Calculated properties

formula & symmetry & system & method & result \\
\hline
ordered CsI$_{0.1}$Cl$_{0.9}$ & P4/mmm, #123 & - & evGW0 from r2SCAN & least direct gap by evGW0 6.71 eV \\
InZr4N5 & R-3m & interstitial H & DFT-r2SCAN & binding energy of one added H atom -0.37 eV; volume that one added H atom takes up 18.1 Å³; change of the cell's net moment with one H atom added 0.00 μB \\